First-principles data

When ordered In0.5Ga0.25Al0.25Sb(0 1 0) in Cm, #8 (film thickness 11.4 Å) is calculated with hybrid DFT (HSE06), the conduction band minimum below the vacuum level is 3.8 eV.
When MoGeSi in I4mm, #107 is calculated with PBEsol+SOC, the density of electronic states g(E) within roughly 0.2 eV on either side of the Fermi level is 0.141 states/eV per atom.